DFT results

Formula & Space group & System & Theory & Electron effective mass m* [mₑ] \\
\hline
MgZn2Te3 & Imm2 & (001) plane strained biaxially by +3%, remaining dimensions unchanged & GGA-PBE & 0.10 \\